| crystal | symmetry | theory | result |
|---|---|---|---|
| MoNi$_{5}$ | P$\bar{6}$2m, no. 189 | DFT-r2SCAN | cell volume per atom 11 A^3/atom |
| NaIn$_{3}$Sb$_{2}$Te$_{2}$ | P$\bar{4}$m2, no. 115 | DFT-PBEsol | lowest zone-centre optic mode frequency (negative when imaginary) 27.35 cm⁻¹ |